formula & space group & case & functional & remark & result \\
\hline
Ca2 Se3 Y1 & #164 & - & TM & - & heat of formation -2.0 eV per atom \\
CaSeO$_{4}$ (calcium selenate) & #88 & keeping the CaMoO$_{4}$ lattice & LDA & - & conduction-band effective mass 0.56 m0 \\
La1 Lu2 O4 & #63 & - & vdW-DF-cx & doubtful: it includes the strain energy of another functional's geometry & heat of formation -3.5 eV per atom \\
Au2 Cu1 Ga2 La1 & #164 & - & PET-OMat-S (machine-learned potential) & - & single-crystal elastic constant C11 137.1 GPa; single-crystal elastic constant C12 88.08 GPa; single-crystal elastic constant C13 56.29 GPa; single-crystal elastic constant C33 93.71 GPa; single-crystal elastic constant C44 1.02 GPa \\
C$_{4}$HN$_{5}$ & #14 & +1.6% equibiaxial strain in (010) & HSE06+D3(BJ) & - & calculated bandgap 5.2 eV \\
C$_{18}$H$_{8}$N$_{4}$Te$_{2}$ & #12 & - & HSE06+D3(BJ) & - & V/N 11 Å³ per atom \\
Hg2 Mg1 Se4 Zn1 & #40 & - & PET-MAD-S 1.6 (machine-learned potential) & - & shear modulus (VRH average) 17.28 GPa; isotropic Young's modulus in the Voigt–Reuss–Hill (VRH) scheme 46.47 GPa; largest normal-mode wavenumber at the simulation cell's Brillouin-zone center 281.5 1/cm; relative energy E$_{rel}$ (reference: I$\bar{4}$ ordering) 0.096 meV/atom; isotropic Poisson ratio (VRH) 0.345; v$_{L}$ (polycrystal) 3.426 km/s \\
SO$_{2}$ (sulfurous anhydride) & #41 & under 1.5 GPa & HSE12s & - & calculated bandgap 4.4 eV \\
AuScO2 & R-3m & - & SevenNet-l3i5 (machine-learned potential) & without LO-TO splitting & ω$_{max}$(Γ) 596 1/cm \\
C1 N4 Ta3 Zr2 & #156 & - & PBEsol & - & heat of formation -1.2 eV per atom \\
C14H10Br2 & P21/c & - & DD-RSH-CAM & - & calculated bandgap 6.2 eV \\
ordered HgS$_{0.75}$Se$_{0.25}$ & #115 & - & PBEsol & - & single-crystal elastic constant C44 22.37 GPa; isotropic Poisson ratio (VRH) 0.381; v$_{L}$ (polycrystal) 3.178 km/s; v$_{t}$ (polycrystal) 1.394 km/s; Debye temperature Θ$_{D}$ from the average sound velocity 157.4 K \\